Computed values

With HSE06, we obtain for the B$_{Si}$ defect in beta-Si$_{3}$N$_{4}$ (P6$_{3}$/m, No. 176) (in its lowest form at each charge) (remark: not checked against measurements) a change in formation energy at a hydrostatic volume change of -1.5% (charge -1, Fermi level at the valence band top) of -175 meV, a change in formation energy at a hydrostatic volume change of +1.5% (charge -1, Fermi level at the valence band top) of 167 meV, a change in formation energy at -2% biaxial strain in the (001) plane (charge -1, Fermi level at the valence band top) of -399 meV, a change in formation energy at +2% biaxial strain in the (001) plane (charge -1, Fermi level at the valence band top) of 341 meV, a change in formation energy at -1% strain under uniaxial stress along [100] in the most favourable orientation (charge -1, Fermi level at the valence band top) of -62 meV and a change in formation energy at +1% strain under uniaxial stress along [100] in the most favourable orientation (charge -1, Fermi level at the valence band top) of 48 meV.
Calculations on the Zr$_{Co}$ defect in hcp Co with RPBE (remark: this method missed its lab check) yield a change in formation energy at a hydrostatic volume change of -1.5% of 183 meV, a change in formation energy at a hydrostatic volume change of +1.5% of -179 meV, a change in formation energy at -2% biaxial strain in the (001) plane of 327 meV, a change in formation energy at +2% biaxial strain in the (001) plane of -316 meV, a change in formation energy at -1% strain under uniaxial stress along [100] of 45 meV and a change in formation energy at +1% strain under uniaxial stress along [100] of -45 meV.
Calculations on H on N's site in theta-TaN (P-6m2) with GGA-PBEsol (remark: a doubtful electronic state; not checked against measurements) yield a change in formation energy at a hydrostatic volume change of -1.5% of 32 meV, a change in formation energy at a hydrostatic volume change of +1.5% of -40 meV, a change in formation energy at -2% biaxial strain in the (001) plane of 69 meV, a change in formation energy at +2% biaxial strain in the (001) plane of -153 meV, a change in formation energy at -1% strain under uniaxial stress along [100] in the most favourable orientation of -56 meV and a change in formation energy at +1% strain under uniaxial stress along [100] in the most favourable orientation of -73 meV.
Calculations on Si$_{Al}$–C$_{N}$ in w-AlN (in its lowest form at each charge) with HSE06 (remark: not checked against measurements) yield a change in formation energy at a hydrostatic volume change of -1.5% (charge +1, Fermi level at the valence band top) of 9 meV, a change in formation energy at a hydrostatic volume change of +1.5% (charge +1, Fermi level at the valence band top) of -9 meV, a change in formation energy at -2% biaxial strain in the (001) plane (charge +1, Fermi level at the valence band top) of -50 meV, a change in formation energy at +2% biaxial strain in the (001) plane (charge +1, Fermi level at the valence band top) of 75 meV, a change in formation energy at -1% strain under uniaxial stress along [100] in the most favourable orientation (charge +1, Fermi level at the valence band top) of -18 meV and a change in formation energy at +1% strain under uniaxial stress along [100] in the most favourable orientation (charge +1, Fermi level at the valence band top) of 12 meV.
With HSE06, we obtain for Li on Ga's site next to a vacancy of O in β-Ga2O3 (C2/m) (in its lowest form at each charge) (remark: not checked against measurements) a change in formation energy at a hydrostatic volume change of -1.5% (charge 0) of 19 meV, a change in formation energy at a hydrostatic volume change of +1.5% (charge 0) of -32 meV, a change in formation energy at -2% biaxial strain in the (001) plane (charge 0) of -10 meV, a change in formation energy at +2% biaxial strain in the (001) plane (charge 0) of -74 meV, a change in formation energy at -1% strain under uniaxial stress along [100] (charge 0) of -39 meV and a change in formation energy at +1% strain under uniaxial stress along [100] (charge 0) of 34 meV.
With HSE06, we obtain for B$_{Si}$–B$_{Si}$ in 4H-SiC (P6$_{3}$mc, No. 186) (in its lowest form at each charge) (remark: not checked against measurements) a change in formation energy at a hydrostatic volume change of -1.5% (charge -1, Fermi level at the valence band top) of -230 meV, a change in formation energy at a hydrostatic volume change of +1.5% (charge -1, Fermi level at the valence band top) of 216 meV, a change in formation energy at -2% biaxial strain in the (001) plane (charge -1, Fermi level at the valence band top) of -670 meV, a change in formation energy at +2% biaxial strain in the (001) plane (charge -1, Fermi level at the valence band top) of 330 meV, a change in formation energy at -1% strain under uniaxial stress along [100] in the most favourable orientation (charge -1, Fermi level at the valence band top) of -207 meV and a change in formation energy at +1% strain under uniaxial stress along [100] in the most favourable orientation (charge -1, Fermi level at the valence band top) of 26 meV.
With HSE06, we obtain for the Os$_{Si}$ defect in Si-I (in its lowest form at each charge) a change in formation energy at a hydrostatic volume change of -1.5% (charge 0) of -16 meV, a change in formation energy at a hydrostatic volume change of +1.5% (charge 0) of 16 meV, a change in formation energy at -2% biaxial strain in the (001) plane (charge 0) of -38 meV, a change in formation energy at +2% biaxial strain in the (001) plane (charge 0) of 20 meV, a change in formation energy at -1% strain under uniaxial stress along [110] (charge 0) of -8 meV and a change in formation energy at +1% strain under uniaxial stress along [110] (charge 0) of 5 meV.
Calculations on Zn on Ga's site next to a vacancy of O in InGaZnO4 (P2/m) (with its cations ordered, in its lowest form at each charge) with HSE06 (remark: not checked against measurements) yield a change in formation energy at a hydrostatic volume change of -1.5% (charge +1, Fermi level at the valence band top) of 69 meV, a change in formation energy at a hydrostatic volume change of +1.5% (charge +1, Fermi level at the valence band top) of -75 meV, a change in formation energy at -2% biaxial strain in the (001) plane (charge +1, Fermi level at the valence band top) of 164 meV, a change in formation energy at +2% biaxial strain in the (001) plane (charge +1, Fermi level at the valence band top) of -166 meV, a change in formation energy at -1% strain under uniaxial stress along [100] (charge +1, Fermi level at the valence band top) of 46 meV and a change in formation energy at +1% strain under uniaxial stress along [100] (charge +1, Fermi level at the valence band top) of -50 meV.
Calculations on a vacancy of Ge in diamond-cubic Ge (Fd-3m) (in its lowest form at each charge) with HSE06 (remark: the spin is unsure) yield a change in formation energy at a hydrostatic volume change of -1.5% (charge -1, Fermi level at the valence band top) of -120 meV, a change in formation energy at a hydrostatic volume change of +1.5% (charge -1, Fermi level at the valence band top) of 96 meV, a change in formation energy at +2% biaxial strain in the (001) plane in the most favourable orientation (charge -1, Fermi level at the valence band top) of -62 meV, a change in formation energy at -1% strain under uniaxial stress along [110] in the most favourable orientation (charge -1, Fermi level at the valence band top) of -124 meV and a change in formation energy at +1% strain under uniaxial stress along [110] in the most favourable orientation (charge -1, Fermi level at the valence band top) of -7 meV.
Calculations on V$_{O}$–V$_{Al}$ in theta-Al$_{2}$O$_{3}$ (in its lowest form at each charge) with HSE06 (remark: not checked against measurements) yield a change in formation energy at a hydrostatic volume change of -1.5% (charge -1, Fermi level at the valence band top) of -56 meV, a change in formation energy at a hydrostatic volume change of +1.5% (charge -1, Fermi level at the valence band top) of 36 meV, a change in formation energy at -2% biaxial strain in the (001) plane (charge -1, Fermi level at the valence band top) of -445 meV, a change in formation energy at +2% biaxial strain in the (001) plane (charge -1, Fermi level at the valence band top) of 303 meV, a change in formation energy at -1% strain under uniaxial stress along [100] (charge -1, Fermi level at the valence band top) of 13 meV and a change in formation energy at +1% strain under uniaxial stress along [100] (charge -1, Fermi level at the valence band top) of -19 meV.
With HSE06, we obtain for the Zn$_{Ga}$ defect in wurtzite GaN (P6$_{3}$mc, No. 186) (in its lowest form at each charge) (remark: not checked against measurements) a change in formation energy at a hydrostatic volume change of -1.5% (charge -1, Fermi level at the valence band top) of 38 meV, a change in formation energy at a hydrostatic volume change of +1.5% (charge -1, Fermi level at the valence band top) of -39 meV, a change in formation energy at -2% biaxial strain in the (001) plane (charge -1, Fermi level at the valence band top) of 3 meV, a change in formation energy at +2% biaxial strain in the (001) plane (charge -1, Fermi level at the valence band top) of -168 meV, a change in formation energy at -1% strain under uniaxial stress along [100] in the most favourable orientation (charge -1, Fermi level at the valence band top) of -36 meV and a change in formation energy at +1% strain under uniaxial stress along [100] in the most favourable orientation (charge -1, Fermi level at the valence band top) of -41 meV.
Calculations on N on O's site next to a vacancy of O in monoclinic HfO2 (P21/c) (in its lowest form at each charge) with HSE06 (remark: the supercell may bias an open shell's anisotropy; not checked against measurements) yield a change in formation energy at a hydrostatic volume change of -1.5% (charge 0) of 3 meV, a change in formation energy at a hydrostatic volume change of +1.5% (charge 0) of 5 meV, a change in formation energy at -2% biaxial strain in the (001) plane (charge 0) of -28 meV, a change in formation energy at +2% biaxial strain in the (001) plane (charge 0) of -9 meV, a change in formation energy at -1% strain under uniaxial stress along [100] (charge 0) of 6 meV and a change in formation energy at +1% strain under uniaxial stress along [100] (charge 0) of -7 meV.